Al3O3N (R-3m), C on O's site; HSE06 (remark: further charges may be stable); donor level (+/0) above Ev: 2.30 eV; donor level (+/0) below Ec: 3.56 eV; acceptor level (0/-) above Ev: 2.41 eV; acceptor level (0/-) below Ec: 3.44 eV; double acceptor level (-/2-) above Ev: 3.84 eV; double acceptor level (-/2-) below Ec: 2.01 eV
Sr7Hf(BO3)6 (R-3), interstitial O; HSE06 (remark: further charges may be stable); acceptor level (0/-) above Ev: 2.36 eV; acceptor level (0/-) below Ec: 3.76 eV; double acceptor level (-/2-) above Ev: 2.47 eV; double acceptor level (-/2-) below Ec: 3.66 eV
alpha-quartz SiO2, fluorine interstitial; HSE06; donor level (+/0) above Ev: 1.40 eV; donor level (+/0) below Ec: 6.41 eV; acceptor level (0/-) above Ev: 2.04 eV; acceptor level (0/-) below Ec: 5.77 eV
4H-SiC (No. 186), phosphorus replacing carbon neighboring vanadium replacing silicon; r2SCAN; double donor level (2+/+) above Ev: 0.54 eV; donor level (+/0) above Ev: 1.26 eV
BaTe4O9 (C2/c), Cl on O's site, site 8f at 0.11 0.26 0.43; r2SCAN with HSE06 band edges; transition level (+/-) above Ev: 2.42 eV; transition level (+/-) below Ec: 1.88 eV
α-BaZn2As2 (No. 62), oxygen replacing arsenic, 4c site (0.35, 0.25, 0.04); r2SCAN with HSE06 band edges; transition level (+/-) above Ev: 0.54 eV; transition level (+/-) below Ec: 0.24 eV
BaPd(PO4)2 (No. 12), hydrogen interstitial; HSE06 (remark: further charges may be stable); donor level (+/0) above Ev: 1.68 eV; donor level (+/0) below Ec: 0.92 eV
Mg4TiN4 (No. 2), niobium replacing titanium; DD-RSH-CAM (remark: further charges may be stable); donor level (+/0) above Ev: 3.21 eV; donor level (+/0) below Ec: 0.04 eV
Sm2O2(CN2) (P-3m1), O vacancy; r2SCAN with HSE06 band edges (remark: further charges may be stable; 4f levels left out); double donor level (2+/+) above Ev: 2.63 eV; double donor level (2+/+) below Ec: 2.42 eV; donor level (+/0) above Ev: 3.54 eV; donor level (+/0) below Ec: 1.51 eV; acceptor level (0/-) above Ev: 4.64 eV; acceptor level (0/-) below Ec: 0.41 eV
MgGa2O4 (No. 91), magnesium-on-gallium antisite, 4b site (0.5, 0.24, 0); r2SCAN with HSE06 band edges; acceptor level (0/-) above Ev: 1.44 eV; acceptor level (0/-) below Ec: 3.32 eV
Sr2GeO4 (No. 33), lithium replacing strontium, 4a site at (0.2, 0.71, 0.14); DD-RSH-CAM; transition level (+/-) above Ev: 2.27 eV; transition level (+/-) below Ec: 5.12 eV
SiSe2 (No. 122), silicon-on-selenium antisite; r2SCAN+rVV10 with HSE06 band edges; double donor level (2+/+) above Ev: 0.42 eV; double donor level (2+/+) below Ec: 2.85 eV; donor level (+/0) above Ev: 0.85 eV; donor level (+/0) below Ec: 2.42 eV; acceptor level (0/-) above Ev: 1.77 eV; acceptor level (0/-) below Ec: 1.51 eV